Simulation summary

Compound  Space group  Theory  Result
trigonal TlSb3F18  P-3, trigonal  r2SCAN+rVV10  average Bader volume of Tl 13.1 Å³; average Bader volume of Sb 8.4 Å³; average Bader volume of F 14.6 Å³
monoclinic Co2MgLa6  C2/m, monoclinic  r²SCAN  CIE 1976 lightness 82; a* -1; colour coordinate b* 2; chroma in the CIE L*a*b* colour space 3
KSc2F7  Cmmm  HSE  computed band-gap energy 8.34 eV
trigonal CdYCsCl6  P312, trigonal  r2SCAN+rVV10  electron density-of-states effective mass 0.87 m0; conduction band effective density of states N_c at 300 K 2e+19 cm^-3; spacing of the two lowest CBs 1.00 eV; valence-band hole effective mass 11 m0; DOS effective mass m*_DOS (holes) 15 m0; effective density of states in the valence band at 300 K 1.4e+21 cm^-3